{"compound": "LaAgOSe", "space_group": "P4/nmm", "method": "r2SCAN+D3(BJ)", "lowest q = 0 optical phonon frequency ν_opt (minus sign if imaginary) [1/cm]": 45.36, "one-third of the trace of the high-frequency dielectric tensor": 6.766, "directionally averaged long-wavelength refractive index": 2.601}